Relaxed structures from a DFT study of these cases:
- bis(ethylcyclopentadienyl)ruthenium adsorbed on a full inhibitor layer of butanethiol (bound by BuSH → C4H9S* + ½ H2; 5.3 per nm²) on W(110), with half a layer of O in threefold hollows (2×1)
- the reaction [C4H9S]* + Ru(EtCp)2 → EtCp* + [C4H9S]Ru(EtCp) (Ru(EtCp)2 = bis(ethylcyclopentadienyl)ruthenium) at a full inhibitor layer of butanethiol (bound by BuSH → C4H9S* + ½ H2; 5.3 per nm²) on W(110), with half a layer of O in threefold hollows (2×1)
- the reaction Ru(EtCp)2 → C14H17Ru* + H* (by C-H scission, on the surface's metal atoms; Ru(EtCp)2 = bis(ethylcyclopentadienyl)ruthenium) at a full inhibitor layer of butanethiol (bound by BuSH → C4H9S* + ½ H2; 5.3 per nm²) on W(110), with half a layer of O in threefold hollows (2×1)
- bis(ethylcyclopentadienyl)ruthenium adsorbed on a full inhibitor layer of butanethiol (bound by BuSH → C4H9S* + ½ H2; 5.3 per nm²), less one molecule per cell, on W(110), with half a layer of O in threefold hollows (2×1)
- the reaction [C4H9S]* + Ru(EtCp)2 → EtCp* + [C4H9S]Ru(EtCp) (Ru(EtCp)2 = bis(ethylcyclopentadienyl)ruthenium) at a full inhibitor layer of butanethiol (bound by BuSH → C4H9S* + ½ H2; 5.3 per nm²), less one molecule per cell, on W(110), with half a layer of O in threefold hollows (2×1)

They can include metastable forms and reference structures, such as a clean host or a free molecule. Learned potentials proposed many of the starting structures, and made any amorphous part.

A slab (C50H99O12RuS9W96), relaxed in r2SCAN+rVV10 with the first 48 atoms held:
267
Lattice="13.7798 0 0 -3.9889 12.308 0 0 0 32.5" pbc="T T F"
W 4.714 0.513 6
W 11.604 0.513 6
W 0.363 1.538 6
W 7.253 1.538 6
W 2.901 2.564 6
W 9.791 2.564 6
W 5.439 3.59 6
W 12.329 3.59 6
W 1.088 4.615 6
W 7.978 4.615 6
W 3.626 5.641 6
W 10.516 5.641 6
W -0.725 6.667 6
W 6.165 6.667 6
W 1.813 7.692 6
W 8.703 7.692 6
W -2.538 8.718 6
W 4.351 8.718 6
W 0 9.744 6
W 6.89 9.744 6
W 2.538 10.77 6
W 9.428 10.77 6
W -1.813 11.795 6
W 5.077 11.795 6
W 0 0 8.235
W 6.89 0 8.235
W 2.538 1.026 8.235
W 9.428 1.026 8.235
W 5.077 2.051 8.235
W 11.967 2.051 8.235
W 0.725 3.077 8.235
W 7.615 3.077 8.235
W 3.264 4.103 8.235
W 10.154 4.103 8.235
W -1.088 5.128 8.235
W 5.802 5.128 8.235
W 1.45 6.154 8.235
W 8.34 6.154 8.235
W 3.989 7.18 8.235
W 10.879 7.18 8.235
W -0.363 8.205 8.235
W 6.527 8.205 8.235
W 2.176 9.231 8.235
W 9.066 9.231 8.235
W -2.176 10.257 8.235
W 4.714 10.257 8.235
W 0.363 11.282 8.235
W 7.253 11.282 8.235
W 11.592 0.529 10.446
W 1.075 4.633 10.447
W 4.338 8.735 10.446
W 4.717 0.519 10.478
W 0.343 1.561 10.463
W 7.233 1.551 10.511
W 2.903 2.571 10.453
W 9.793 2.564 10.464
W 5.427 3.597 10.5
W 12.316 3.596 10.473
W 7.981 4.623 10.479
W 3.605 5.666 10.463
W 10.496 5.653 10.514
W -0.724 6.666 10.467
W 6.167 6.674 10.454
W 1.8 7.699 10.473
W 8.692 7.7 10.502
W -2.535 8.724 10.48
W -0.019 9.756 10.513
W 6.871 9.769 10.461
W 2.54 10.77 10.463
W 9.433 10.776 10.456
W -1.824 11.801 10.502
W 5.065 11.802 10.471
W 2.487 0.939 12.636
W 0.73 3.029 12.624
W 5.748 5.043 12.633
W 3.993 7.132 12.627
W 9.014 9.143 12.638
W 7.262 11.234 12.626
W 13.627 0.015 12.698
W 6.841 0.051 12.675
W 11.889 2.062 12.729
W 7.632 3.064 12.718
W 3.107 4.12 12.692
W 10.103 4.155 12.679
W 1.372 6.162 12.74
W 10.894 7.166 12.726
W 6.371 8.227 12.69
W -0.408 8.256 12.678
W 4.642 10.272 12.727
W 0.381 11.266 12.72
W 9.49 1.021 12.751
W 4.894 2.08 12.848
W -1.026 5.125 12.756
W 2.24 9.229 12.752
W 8.155 6.19 12.855
W -2.359 10.285 12.86
O 0.925 1.413 13.831
O 4.187 5.51 13.833
O 7.457 9.617 13.834
O 7.858 1.347 13.873
O -0.808 3.362 13.858
O 6.038 3.447 13.876
O 11.122 5.447 13.879
O 2.46 7.474 13.866
O 9.299 7.549 13.89
O 0.61 9.55 13.878
O 5.731 11.576 13.864
O -1.21 11.651 13.882
S 5.378 0.374 14.55
S 8.633 4.482 14.546
S -1.87 8.568 14.55
S 3.362 2.807 14.742
S 6.604 6.927 14.745
S 10.607 1.906 14.815
S 0.109 5.962 14.84
S 3.372 10.119 14.806
S 9.904 11.032 14.77
H 0.933 3.731 15.366
H 4.266 7.933 15.365
H 7.58 12.057 15.387
H 0.926 0.684 15.904
H 5.38 3.479 15.898
H 4.167 4.736 15.922
H 8.574 7.666 15.936
C 3.941 8.794 15.944
H 7.322 8.889 15.931
H -1.859 11.724 15.918
C 11.222 0.607 15.96
C 0.649 4.602 15.953
H 7.22 0.301 16.079
C 4.321 3.666 16.07
H 10.447 4.443 16.105
C 7.506 7.825 16.088
H -0.091 8.442 16.146
C -2.917 11.926 16.083
C 6.179 0.599 16.198
C 9.405 4.742 16.201
C -1.114 8.808 16.219
H 1.913 8.257 16.291
H 6.136 1.67 16.405
H 12.478 3.852 16.374
H 9.357 5.818 16.379
H -1.098 9.888 16.376
H 5.34 12.033 16.39
H 12.091 1.052 16.456
H 1.546 4.974 16.454
H 4.814 9.2 16.463
C -0.443 4.23 16.941
H 3.337 6.331 16.862
C 2.82 8.397 16.887
H 1.464 11.029 16.913
C 10.155 0.175 16.951
H 8.686 2.878 16.958
H -1.9 6.998 17.044
C 8.652 3.936 17.24
H 7.594 4.222 17.239
H 10.796 8.369 17.18
C 1.451 12.078 17.228
H 4.386 0.069 17.26
H 0.409 2.306 17.339
C -1.932 8.072 17.26
C 3.858 3.189 17.431
C 7.03 7.341 17.447
H 7.21 10.664 17.394
H 9.75 1.042 17.488
H 3.887 2.095 17.48
H -0.783 5.113 17.497
H 6.947 6.248 17.455
H 10.35 10.404 17.527
C -3.385 11.497 17.461
H 2.812 3.467 17.59
C 3.125 7.095 17.617
H 6.023 7.719 17.648
H 2.613 9.201 17.606
H 9.375 11.849 17.631
C 0.04 3.162 17.917
H 1.056 6.553 17.932
C 6.725 11.474 17.95
H 4.04 7.201 18.21
H 4.878 10.402 18.331
H 11.887 2.287 18.384
H 5.758 3.464 18.391
H 8.963 7.346 18.356
H -1.462 11.644 18.405
H 1.589 0.809 18.497
H 0.902 3.545 18.476
H 4.705 4.858 18.5
C 1.978 6.649 18.511
H 8.109 8.861 18.536
H 3.136 11.924 18.54
H 7.513 11.95 18.543
C 4.716 3.763 18.554
H 10.32 3.899 18.583
C 9.251 4.128 18.629
C 7.976 7.773 18.561
C -2.476 12.026 18.567
C 2.083 12.215 18.608
C -1.425 8.343 18.675
H -0.38 8.027 18.752
H 6.067 0.96 18.912
C 12.756 2.703 18.902
H 9.179 5.182 18.916
H -1.427 9.423 18.855
C 5.678 10.898 18.889
H 2.179 5.681 18.98
H 1.802 7.368 19.316
H 1.334 10.317 19.344
H 8.632 2.201 19.411
H 12.406 3.536 19.518
H 5.218 11.681 19.499
H 13.143 1.934 19.575
H 11.492 6.56 19.562
H 6.109 10.162 19.571
C 8.584 3.258 19.687
C -2.264 7.641 19.734
H 10.485 7.999 19.711
C 1.379 11.364 19.658
H 7.528 3.518 19.804
H 3.512 8.985 19.828
H 0.352 11.703 19.816
C 4.252 3.298 19.926
C 7.492 7.339 19.938
H 4.306 2.208 20.01
H 7.326 6.257 19.97
C -2.965 11.626 19.954
H 3.212 3.584 20.103
H -3.016 10.539 20.054
H 9.811 12.015 20.141
H 6.545 7.819 20.193
H 3.952 6.404 20.517
H 1.894 11.392 20.621
H 9.064 3.374 20.66
H 4.857 3.726 20.729
H 8.214 7.588 20.719
H -1.875 7.813 20.738
H -2.308 12.004 20.741
C 3.848 8.629 20.79
H 0.316 6.703 21.091
C 4.077 7.266 21.157
H 0.136 9.38 21.307
H 0.56 4.404 21.68
H 2.274 4.792 21.807
C 4.149 9.441 21.924
C 0.539 7.28 21.976
H 4.077 10.518 21.971
C 0.444 8.701 22.088
C 1.413 4.417 22.362
Ru 2.511 8.088 22.42
C 4.525 7.227 22.516
H 1.613 3.387 22.66
H 4.338 5.158 22.933
H 5.984 5.753 22.953
C 4.562 8.58 22.986
C 0.98 6.749 23.23
C 4.958 6 23.256
C 0.828 9.061 23.415
C 1.143 5.301 23.574
H 0.865 10.062 23.816
H 4.85 8.897 23.976
H 0.235 4.954 24.083
C 1.16 7.861 24.116
H 1.955 5.197 24.299
C 4.9 6.139 24.771
H 3.899 6.434 25.092
H 5.6 6.897 25.127
H 1.485 7.797 25.144
H 5.157 5.198 25.26

A slab (C50H99O12RuS9W96), relaxed in r2SCAN+rVV10 with the first 48 atoms held:
267
Lattice="13.7798 0 0 -3.9889 12.308 0 0 0 32.5" pbc="T T F"
W 4.714 0.513 6
W 11.604 0.513 6
W 0.363 1.538 6
W 7.253 1.538 6
W 2.901 2.564 6
W 9.791 2.564 6
W 5.439 3.59 6
W 12.329 3.59 6
W 1.088 4.615 6
W 7.978 4.615 6
W 3.626 5.641 6
W 10.516 5.641 6
W -0.725 6.667 6
W 6.165 6.667 6
W 1.813 7.692 6
W 8.703 7.692 6
W -2.538 8.718 6
W 4.351 8.718 6
W 0 9.744 6
W 6.89 9.744 6
W 2.538 10.77 6
W 9.428 10.77 6
W -1.813 11.795 6
W 5.077 11.795 6
W 0 0 8.235
W 6.89 0 8.235
W 2.538 1.026 8.235
W 9.428 1.026 8.235
W 5.077 2.051 8.235
W 11.967 2.051 8.235
W 0.725 3.077 8.235
W 7.615 3.077 8.235
W 3.264 4.103 8.235
W 10.154 4.103 8.235
W -1.088 5.128 8.235
W 5.802 5.128 8.235
W 1.45 6.154 8.235
W 8.34 6.154 8.235
W 3.989 7.18 8.235
W 10.879 7.18 8.235
W -0.363 8.205 8.235
W 6.527 8.205 8.235
W 2.176 9.231 8.235
W 9.066 9.231 8.235
W -2.176 10.257 8.235
W 4.714 10.257 8.235
W 0.363 11.282 8.235
W 7.253 11.282 8.235
W 11.591 0.529 10.446
W 1.075 4.632 10.447
W 4.338 8.735 10.447
W 4.717 0.519 10.478
W 0.343 1.562 10.462
W 7.234 1.551 10.511
W 2.903 2.571 10.454
W 9.792 2.565 10.464
W 5.426 3.597 10.5
W 12.316 3.597 10.472
W 7.981 4.623 10.478
W 3.605 5.666 10.463
W 10.496 5.653 10.514
W -0.724 6.666 10.466
W 6.167 6.674 10.454
W 1.8 7.699 10.473
W 8.691 7.7 10.501
W -2.535 8.725 10.479
W -0.019 9.755 10.512
W 6.87 9.769 10.461
W 2.54 10.77 10.464
W 9.432 10.776 10.455
W -1.825 11.801 10.502
W 5.065 11.802 10.471
W 2.486 0.938 12.636
W 0.73 3.029 12.624
W 5.749 5.043 12.632
W 3.992 7.131 12.627
W 9.013 9.143 12.636
W 7.26 11.236 12.626
W 13.625 0.018 12.695
W 6.842 0.05 12.675
W 11.889 2.064 12.728
W 7.63 3.062 12.715
W 3.107 4.12 12.693
W 10.1 4.155 12.679
W 1.373 6.163 12.738
W 10.894 7.166 12.723
W 6.37 8.225 12.691
W -0.41 8.257 12.677
W 4.641 10.271 12.73
W 0.379 11.267 12.722
W 9.489 1.022 12.751
W 4.892 2.08 12.849
W -1.026 5.125 12.755
W 2.239 9.228 12.753
W 8.153 6.191 12.856
W -2.36 10.287 12.858
O 0.925 1.412 13.833
O 4.188 5.51 13.833
O 7.454 9.617 13.832
O 7.857 1.347 13.873
O -0.807 3.363 13.859
O 6.039 3.446 13.875
O 11.122 5.449 13.875
O 2.459 7.472 13.866
O 9.3 7.549 13.889
O 0.609 9.549 13.878
O 5.729 11.577 13.865
O -1.214 11.651 13.883
S 5.377 0.37 14.545
S 8.633 4.486 14.55
S -1.872 8.571 14.549
S 3.364 2.809 14.745
S 10.603 1.917 14.811
S 0.106 5.968 14.837
S 6.606 6.933 14.753
S 3.37 10.109 14.814
S 9.892 11.028 14.759
H 0.947 3.744 15.367
H 4.268 7.923 15.376
H 7.577 12.071 15.394
H 0.877 0.676 15.921
H 5.387 3.471 15.898
H 4.183 4.737 15.918
H 8.574 7.723 15.921
H 7.289 8.911 15.931
H -1.881 11.742 15.915
C 11.217 0.623 15.962
C 0.658 4.613 15.953
C 3.931 8.782 15.953
H 7.195 0.265 16.099
C 4.329 3.667 16.07
H 10.469 4.485 16.085
C 7.504 7.852 16.086
H -0.077 8.499 16.132
C -2.943 11.918 16.083
C 6.157 0.578 16.206
C 9.426 4.778 16.189
C -1.114 8.819 16.216
H 9.375 5.858 16.347
H 1.92 8.174 16.281
H 6.126 1.648 16.416
H 12.493 3.851 16.38
H -1.144 9.896 16.39
H 5.332 12.056 16.384
H 12.084 1.07 16.46
H 1.554 4.994 16.45
H 4.796 9.192 16.483
C 10.144 0.199 16.949
C -0.43 4.236 16.944
C 2.808 8.373 16.889
H 1.394 11.017 16.896
H 8.739 2.925 16.998
H 3.411 6.328 16.954
H -1.819 6.966 17.013
C -1.895 8.033 17.249
H 10.821 8.288 17.181
C 1.403 12.063 17.222
H 4.345 0.078 17.251
C 8.691 3.989 17.252
H 7.629 4.259 17.25
H 0.435 2.319 17.351
C 3.864 3.198 17.434
H 7.191 10.689 17.404
H 9.737 1.069 17.479
H 3.865 2.103 17.479
H -0.774 5.118 17.497
H 7.044 6.268 17.482
C 7.059 7.364 17.453
H 10.349 10.36 17.495
C -3.406 11.455 17.451
H 2.827 3.503 17.601
H 6.032 7.684 17.65
H 2.555 9.193 17.574
H 9.346 11.784 17.623
C 3.154 7.113 17.674
C 0.059 3.174 17.924
H 1.102 6.505 17.997
C 6.706 11.503 17.956
H 4.056 7.282 18.273
H 4.863 10.426 18.332
H 11.902 2.305 18.391
H 5.776 3.416 18.386
H 8.99 7.505 18.358
H -1.495 11.597 18.416
H 1.555 0.761 18.506
H 0.917 3.566 18.484
H 4.764 4.84 18.504
H 8.047 8.969 18.505
H 3.069 11.83 18.546
H 7.494 11.981 18.549
C 4.744 3.745 18.554
H 10.364 4.003 18.591
C 9.295 4.228 18.632
C 2.018 6.651 18.575
C 7.979 7.877 18.556
C -2.51 11.978 18.57
C 2.03 12.169 18.608
H -0.317 8.091 18.713
C -1.39 8.3 18.665
H 6.061 0.915 18.912
C 12.774 2.714 18.909
H 9.218 5.291 18.883
H -1.5 9.366 18.89
C 5.654 10.933 18.892
H 2.254 5.705 19.071
H 1.184 10.31 19.338
H 1.812 7.385 19.358
H 8.695 2.323 19.48
H 12.429 3.546 19.53
H -2.004 6.4 19.515
H 5.183 11.722 19.487
H -0.62 1.941 19.577
H 6.082 10.209 19.588
C 8.632 3.389 19.717
C -2.129 7.47 19.708
H 10.581 7.682 19.689
C 1.281 11.354 19.654
H 7.573 3.641 19.817
H 0.272 11.744 19.809
C 4.27 3.288 19.926
C 7.525 7.45 19.945
H 3.425 9.096 19.865
C -3.015 11.573 19.949
H 4.297 2.198 20.007
H 7.442 6.361 20.014
H -3.088 10.485 20.039
H 3.239 3.601 20.105
H 9.768 11.98 20.135
H 6.543 7.867 20.182
H 4.023 6.549 20.568
H 1.794 11.355 20.618
H 9.105 3.546 20.688
H 4.888 3.699 20.729
H -1.769 7.674 20.717
H 8.222 7.782 20.719
H -2.356 11.93 20.744
C 3.805 8.769 20.821
H 0.394 6.697 21.196
C 4.118 7.425 21.195
H 0.096 9.365 21.435
H 0.817 4.409 21.748
H 2.507 4.888 21.895
C 4.088 9.609 21.941
H 3.958 10.68 21.981
C 0.607 7.279 22.081
C 0.449 8.694 22.205
C 1.662 4.463 22.438
C 4.602 7.423 22.543
Ru 2.545 8.173 22.486
H 1.915 3.442 22.73
H 4.576 5.344 22.952
H 6.169 6.068 22.977
C 4.575 8.782 23
C 5.126 6.231 23.279
C 1.1 6.761 23.323
C 0.848 9.064 23.526
C 1.335 5.32 23.654
H 0.851 10.065 23.932
H 4.868 9.125 23.98
H 0.443 4.922 24.153
C 1.249 7.876 24.211
H 2.146 5.254 24.386
C 5.056 6.357 24.796
H 4.034 6.567 25.115
H 5.69 7.169 25.156
H 1.603 7.821 25.23
H 5.389 5.439 25.28

A slab (C46H90O12RuS8W96), relaxed in r2SCAN+rVV10 with the first 48 atoms held:
253
Lattice="13.7798 0 0 -3.9889 12.308 0 0 0 32.5" pbc="T T F"
W 4.714 0.513 6
W 11.604 0.513 6
W 0.363 1.538 6
W 7.253 1.538 6
W 2.901 2.564 6
W 9.791 2.564 6
W 5.439 3.59 6
W 12.329 3.59 6
W 1.088 4.615 6
W 7.978 4.615 6
W 3.626 5.641 6
W 10.516 5.641 6
W -0.725 6.667 6
W 6.165 6.667 6
W 1.813 7.692 6
W 8.703 7.692 6
W -2.538 8.718 6
W 4.351 8.718 6
W 0 9.744 6
W 6.89 9.744 6
W 2.538 10.77 6
W 9.428 10.77 6
W -1.813 11.795 6
W 5.077 11.795 6
W 0 0 8.235
W 6.89 0 8.235
W 2.538 1.026 8.235
W 9.428 1.026 8.235
W 5.077 2.051 8.235
W 11.967 2.051 8.235
W 0.725 3.077 8.235
W 7.615 3.077 8.235
W 3.264 4.103 8.235
W 10.154 4.103 8.235
W -1.088 5.128 8.235
W 5.802 5.128 8.235
W 1.45 6.154 8.235
W 8.34 6.154 8.235
W 3.989 7.18 8.235
W 10.879 7.18 8.235
W -0.363 8.205 8.235
W 6.527 8.205 8.235
W 2.176 9.231 8.235
W 9.066 9.231 8.235
W -2.176 10.257 8.235
W 4.714 10.257 8.235
W 0.363 11.282 8.235
W 7.253 11.282 8.235
W 1.072 4.626 10.445
W -2.548 8.723 10.444
W 4.718 0.518 10.482
W 11.589 0.531 10.45
W 7.233 1.547 10.512
W 0.342 1.559 10.471
W 2.904 2.571 10.458
W 9.791 2.563 10.473
W 5.431 3.599 10.506
W 12.317 3.592 10.469
W 7.98 4.619 10.484
W 3.61 5.666 10.462
W 10.496 5.656 10.505
W -0.73 6.668 10.452
W 6.172 6.675 10.458
W 1.801 7.694 10.48
W 8.685 7.7 10.506
W 4.333 8.736 10.452
W -0.015 9.739 10.498
W 6.874 9.77 10.468
W 2.532 10.764 10.476
W 9.421 10.778 10.45
W -1.823 11.799 10.496
W 5.062 11.801 10.478
W 2.484 0.961 12.642
W 0.727 3.039 12.647
W 5.751 5.05 12.645
W 3.998 7.149 12.629
W 7.25 11.231 12.631
W 13.614 0.013 12.688
W 6.852 0.06 12.681
W 11.909 2.067 12.737
W 7.632 3.069 12.742
W 3.099 4.138 12.691
W 10.117 4.155 12.68
W -1.045 5.136 12.731
W 1.376 6.181 12.698
W 10.891 7.165 12.673
W 6.393 8.23 12.7
W -0.498 8.278 12.657
W 9.054 9.166 12.678
W -2.267 10.271 12.711
W 4.621 10.258 12.74
W 0.391 11.287 12.738
W 9.499 1.02 12.764
W 2.2 9.219 12.77
W 4.895 2.09 12.856
W 8.158 6.175 12.867
O 0.92 1.378 13.847
O 4.186 5.525 13.827
O 7.431 9.609 13.839
O -1.243 11.618 13.843
O 7.871 1.343 13.895
O -0.785 3.407 13.883
O 6.025 3.456 13.895
O 11.11 5.493 13.861
O 2.451 7.457 13.857
O 9.377 7.559 13.91
O 0.491 9.525 13.88
O 5.719 11.563 13.868
S 5.368 0.376 14.527
S 8.648 4.45 14.538
S 9.997 10.755 14.575
S -0.035 6.263 14.68
S 6.623 6.898 14.734
S 10.667 1.873 14.827
S 3.331 2.837 14.759
S 3.337 10.093 14.821
H 7.616 11.994 15.332
H 1.18 4.314 15.444
H 4.076 7.852 15.439
C 11.317 0.551 15.931
H 4.182 4.787 15.877
H -2.391 12.239 15.855
H 5.33 3.468 15.96
C 0.651 5.115 15.962
H 8.619 7.488 15.965
H 10.897 8.404 15.986
C 3.856 8.768 15.985
H 7.431 8.776 15.994
H -1.131 10.091 15.971
C 4.277 3.719 16.084
C 7.561 7.699 16.112
C -2.897 11.307 16.108
H 7.052 0.148 16.213
C 6.032 0.531 16.242
H -1.148 4 16.196
H 10.35 4.234 16.208
C 9.303 4.533 16.264
H 12.222 0.962 16.391
H 6.052 1.603 16.449
H 4.783 9.122 16.446
H 5.361 12.202 16.405
H 9.241 5.584 16.55
H 1.379 5.706 16.526
H 1.829 8.288 16.467
C -1.973 10.241 16.654
H 8.505 2.611 16.755
C -0.465 4.573 16.832
H -3.721 11.504 16.799
C 10.263 0.161 16.95
C -2.669 8.914 16.934
H 1.099 11.024 16.855
C 2.753 8.537 17.004
H 4.103 0.142 17.099
H 7.431 3.946 17.14
H 7.022 10.473 17.144
C 8.479 3.628 17.161
C 1.139 12.069 17.18
H -1.04 5.4 17.261
H 6.989 6.073 17.4
H 3.319 6.509 17.422
C 7.028 7.169 17.431
H -0.867 7.803 17.353
H 10.136 9.105 17.4
H 0.615 2.844 17.524
C 3.747 3.349 17.456
H 10.017 1.018 17.59
H 3.69 2.259 17.568
H 2.725 3.721 17.573
H 5.993 7.496 17.57
H 2.554 9.462 17.56
H -1.558 10.632 17.593
C -1.83 8.015 17.827
C 6.705 11.284 17.809
C 0.054 3.682 17.955
H 11.456 7.059 18.017
C 3.101 7.424 17.987
H 4.689 10.558 18.118
H 12.02 2.542 18.228
H 5.649 3.542 18.421
H 4.7 5.01 18.447
H 7.58 11.552 18.416
H 0.277 0.528 18.535
H 1.059 6.891 18.506
H 8.894 7.237 18.5
H 4.026 7.681 18.516
H 10.066 3.339 18.562
C 9.015 3.633 18.589
C 4.632 3.923 18.558
H 0.763 4.246 18.574
C 7.866 7.594 18.632
C 1.608 12.147 18.628
H 7.928 8.688 18.675
C 5.576 10.798 18.71
H 2.631 11.759 18.699
C 12.7 3.161 18.822
H -1.631 8.493 18.792
H 5.648 0.889 18.941
H 8.998 4.656 18.984
C 1.995 7.165 19.001
H 8.214 1.687 19.116
H 12.119 3.992 19.233
H 5.856 9.899 19.266
H 0.615 10.323 19.25
H 10.072 10.266 19.391
H 5.288 11.564 19.435
C 0.714 0.159 19.451
C 8.255 2.701 19.525
H -0.327 11.784 19.536
H 1.798 8.059 19.599
C 0.684 11.371 19.557
H -0.723 2.551 19.652
H 7.226 3.033 19.677
H 2.261 6.357 19.686
H 7.188 5.965 19.891
C 7.292 7.053 19.935
C -3.277 11.112 19.908
C 4.136 3.572 19.954
H 4.091 2.488 20.094
H 3.129 3.966 20.119
H 6.297 7.466 20.127
H 10.896 1.041 20.244
C 1.386 0.953 20.43
H 1.547 2.019 20.37
H 8.733 2.646 20.505
H 1.034 11.396 20.591
H 4.786 3.986 20.728
H 7.925 7.296 20.79
H 6.953 10.808 21.147
C 11.343 0.702 21.168
C -2.605 11.077 21.17
Ru 13.411 0.04 21.339
C 1.803 0.099 21.504
C 7.378 11.664 21.65
H -2.43 10.199 21.776
H 12.179 2.587 22.047
C 12.023 1.521 22.122
H 9.036 9.127 22.269
H 2.715 2.638 22.387
H 3.675 0.344 22.463
H 7.317 8.922 22.604
C 2.613 0.491 22.7
C 8.076 11.639 22.901
C 8.286 9.123 23.063
C 12.466 0.676 23.187
C 2.397 1.929 23.153
H 1.341 2.112 23.358
H -1.604 12.108 23.517
H 8.505 8.3 23.745
C 8.281 10.457 23.797
H 13.013 0.989 24.066
H 2.97 2.143 24.057
H 9.219 10.591 24.344
H 7.487 10.45 24.554
